First-principles data

We ran r²SCAN+U+rVV10 on Sr3Fe2O5Br2 in I4/mmm and found that its calculated minimum vertical gap of the isolated monolayer minus its band gap is 0.02 eV, its ionisation energy of a free-standing layer is 6.43 eV, its work function difference ΔΦ between the two faces of a free-standing layer is 0.00 eV, its calculated ΔE$_{g}$ (free-standing 1L − bulk) is 0.00 eV and its isolated-layer net areal moment density m/A is 0 μB per nm².